amorphous Ga2O3, Ga atom (bonded to 4 O; 3.80 Å from the defect) at an O vacancy holding two H (charge 0; as two H on metals; the missing O was bonded to 3 Ga; nearest metals Ga at 1.6 Å, Ga at 2.0 Å, Ga at 2.1 Å, Ga at 3.0 Å and Ga at 3.6 Å) by HSE06 on r2SCAN geometries (remark: such values missed their lab check; a learned potential made the glass) → quadrupole coupling C_Q of ⁷¹Ga 14.4 MHz
amorphous In-Ga-Zn-O (In:Ga:Zn = 2:3:1), Ga atom (bonded to 4 O at 1.83 to 1.91 Å) (the higher in coupling of 2 such), quenched sample no. 5, free of defects by HSE06 on r2SCAN geometries (remark: such values missed their lab check; a learned potential made the glass) → quadrupole coupling C_Q of ⁷¹Ga -15.0 MHz
amorphous In-Ga mixed oxide with a molar In-to-Ga ratio of 2:1, Ga atom (bonded to 4 O at 1.82 to 1.95 Å), quenched sample no. 5, free of defects by r²SCAN (remark: such values missed their lab check; a learned potential made the glass) → quadrupole coupling C_Q of ⁷¹Ga 22.7 MHz, field-gradient asymmetry η 0.36
amorphous In-Ga oxide (In:Ga = 1:2), Ga atom (bonded to 4 O; 2.82 Å from the defect) at interstitial H (charge -1; as H on metal; nearest metals Ga at 1.6 Å, In at 2.5 Å, Ga at 2.7 Å, Ga at 2.8 Å and In at 3.5 Å) by LAK on r2SCAN geometries (remark: such values missed their lab check; a learned potential made the glass; usually not the lowest form at this charge; includes a lasting rearrangement of the glass) → quadrupole coupling C_Q of ⁷¹Ga -14.6 MHz
amorphous Ga-Zn mixed oxide with a molar Ga-to-Zn ratio of 5:1, Ga atom (bonded to 5 O; to 4 O without the defect; 3.07 Å from the defect) at interstitial H (charge +1; as a hydroxyl; nearest metals Ga at 2.3 Å, Ga at 2.4 Å, Ga at 2.7 Å, Ga at 2.9 Å and Ga at 3.0 Å) by r²SCAN (remark: such values missed their lab check; a learned potential made the glass) → quadrupole coupling C_Q of ⁷¹Ga -25.1 MHz, field-gradient asymmetry η 0.62
amorphous In-Ga mixed oxide with a molar In-to-Ga ratio of 1:1, Ga atom (bonded to 4 O at 1.81 to 1.93 Å), quenched sample no. 5, free of defects by HSE06 on r2SCAN geometries (remark: such values missed their lab check; a learned potential made the glass) → quadrupole coupling C_Q of ⁷¹Ga -27.7 MHz
amorphous Ga-Zn mixed oxide with a molar Ga-to-Zn ratio of 1:5, Ga atom (with a share of the trapped electrons; neighbours O at 1.85, 1.89 and 1.92 Å; nearest metal Zn at 2.47 Å; 4.17 Å from the defect) at interstitial H (charge -1; as a hydroxyl; nearest metals Zn at 2.4 Å, Ga at 2.4 Å, Zn at 2.5 Å, Zn at 2.7 Å and Zn at 2.7 Å) by r²SCAN (remark: such values missed their lab check; a learned potential made the glass; metals trap two of the electrons, and in HSE06 such forms are almost never as stable as charge +1; includes a lasting rearrangement of the glass) → quadrupole coupling C_Q of ⁷¹Ga -18.1 MHz, field-gradient asymmetry η 0.60
amorphous InGaZnO4 (cooled at 3 K/ps), Ga atom (bonded to 5 O; to 4 O without the defect; 2.34 Å from the defect) at interstitial H (charge +1; as a hydroxyl; nearest metals Ga at 2.3 Å, Ga at 2.6 Å, In at 2.8 Å, Zn at 2.9 Å and In at 3.0 Å) by r²SCAN (remark: such values missed their lab check; a learned potential made the glass; includes a lasting rearrangement of the glass) → quadrupole coupling C_Q of ⁷¹Ga -18.5 MHz, field-gradient asymmetry η 0.59
amorphous In-Ga mixed oxide with a molar In-to-Ga ratio of 1:5, Ga atom (bonded to 4 O; 3.75 Å from the defect) at interstitial H (charge -1; as a hydroxyl; nearest metals Ga at 2.5 Å, In at 2.7 Å, Ga at 2.7 Å, Ga at 2.9 Å and Ga at 2.9 Å) by r²SCAN (remark: such values missed their lab check; a learned potential made the glass; metals trap two of the electrons, and in HSE06 such forms are almost never as stable as charge +1) → quadrupole coupling C_Q of ⁷¹Ga -14.9 MHz, field-gradient asymmetry η 0.50
amorphous In-Ga-Zn-O (In:Ga:Zn = 1:2:1), Ga atom (bonded to 4 O at 1.84 to 1.87 Å) (the higher in coupling of 2 such), quenched sample no. 7, free of defects by HSE06 on r2SCAN geometries (remark: such values missed their lab check; a learned potential made the glass) → quadrupole coupling C_Q of ⁷¹Ga 11.7 MHz
amorphous In-Ga oxide (In:Ga = 3:1), Ga atom (bonded to 5 O; 3.75 Å from the defect) at an O vacancy holding one H (charge +1; as H on metal; the missing O was bonded to 3 In and 1 Ga; nearest metals In at 2.0 Å, In at 2.1 Å, Ga at 2.1 Å, In at 2.7 Å and Ga at 3.7 Å) by HSE06 on r2SCAN geometries (remark: such values missed their lab check; a learned potential made the glass) → quadrupole coupling C_Q of ⁷¹Ga 9.3 MHz
amorphous In-Ga-Zn oxide (In:Ga:Zn = 1:4:1), Ga atom (bonded to 6 O; 3.34 Å from the defect) at interstitial H (charge -1; as H on metal; nearest metals Ga at 1.6 Å, Ga at 2.1 Å, In at 3.1 Å, Ga at 3.3 Å and Ga at 3.4 Å) by HSE06 on r2SCAN geometries (remark: such values missed their lab check; a learned potential made the glass; usually not the lowest form at this charge; includes a lasting rearrangement of the glass) → quadrupole coupling C_Q of ⁷¹Ga 12.4 MHz
amorphous Ga-Zn mixed oxide with a molar Ga-to-Zn ratio of 2:1, Ga atom (bonded to 5 O; 3.60 Å from the defect) at an O vacancy (charge 0; the missing O was bonded to 3 Ga; nearest metals Ga at 1.5 Å, Ga at 1.9 Å, Ga at 2.2 Å, Ga at 3.1 Å and Zn at 3.4 Å) by LAK on r2SCAN geometries (remark: such values missed their lab check; a learned potential made the glass; includes a lasting rearrangement of the glass; the sign means little, as η is near 1) → quadrupole coupling C_Q of ⁷¹Ga 13.2 MHz
amorphous Ga-Zn mixed oxide with a molar Ga-to-Zn ratio of 1:1, Ga atom (bonded to 4 O; 3.40 Å from the defect) at an O vacancy with one H 2.4 Å away (charge -1; as H on metal; the missing O was bonded to 1 Ga and 2 Zn; the metals nearest to the vacant site are Ga at 1.4 Å, Zn at 1.6 Å, Zn at 1.7 Å, Ga at 3.3 Å and Ga at 3.4 Å) by LAK on r2SCAN geometries (remark: such values missed their lab check; a learned potential made the glass; metals trap two of the electrons) → quadrupole coupling C_Q of ⁷¹Ga 14.9 MHz
amorphous Ga-Zn oxide (Ga:Zn = 1:2), Ga atom (bonded to 4 O; 2.92 Å from the defect) at interstitial H (charge +1; as a hydroxyl; nearest metals Zn at 2.4 Å, Ga at 2.4 Å, Zn at 2.5 Å, Zn at 2.7 Å and Ga at 2.9 Å) by HSE06 on r2SCAN geometries (remark: such values missed their lab check; a learned potential made the glass) → quadrupole coupling C_Q of ⁷¹Ga -13.3 MHz
amorphous In-Ga-Zn-O (In:Ga:Zn = 1:3:6), Ga atom (with a share of the trapped electrons; neighbours O at 1.84, 1.85 and 1.86 Å; nearest metal Ga at 2.43 Å; 1.61 Å from the defect) at an O vacancy (charge 0; the missing O was bonded to 2 Ga and 1 Zn; nearest metals Ga at 1.5 Å, Ga at 1.6 Å, Zn at 2.4 Å, Ga at 3.3 Å and Zn at 3.5 Å) by LAK on r2SCAN geometries (remark: such values missed their lab check; a learned potential made the glass) → quadrupole coupling C_Q of ⁷¹Ga -16.3 MHz, field-gradient asymmetry η 0.36
amorphous In-Ga-Zn oxide (In:Ga:Zn = 3:2:1), Ga atom (bonded to 4 O at 1.84 to 1.96 Å), defect-free, quenched sample 6 by r²SCAN (remark: such values missed their lab check; a learned potential made the glass) → quadrupole coupling C_Q of ⁷¹Ga -21.2 MHz, field-gradient asymmetry η 0.82
amorphous In-Ga-Zn-O (In:Ga:Zn = 1:3:2), Ga atom (bonded to 5 O; 2.71 Å from the defect) at interstitial H (charge -1; as a hydroxyl; nearest metals Ga at 2.4 Å, Ga at 2.7 Å, Ga at 2.7 Å, In at 2.7 Å and In at 2.8 Å) by HSE06 on r2SCAN geometries (remark: such values missed their lab check; a learned potential made the glass; metals trap two of the electrons, and in HSE06 such forms are almost never as stable as charge +1) → quadrupole coupling C_Q of ⁷¹Ga 11.4 MHz